According to r2SCAN+rVV10, the band of the Si-Cl stretch of Cl bonded to Si (mixed with the motion of the slab's own bonds; one mode per cell) at the reacting site after the step O-H* + SiH2Cl2 → O-SiH2Cl* + HCl on hydroxylated α-Al$_{2}$O$_{3}$(0001) (15.3 bridging OH/nm²) (1.4 nm² per periodic cell) (remark: the product may have lower forms) has a mean length of the stretching bonds of 2.088 Å and a Cartesian force constant between the bond's two atoms (along the bond) of 11.6 eV/Å².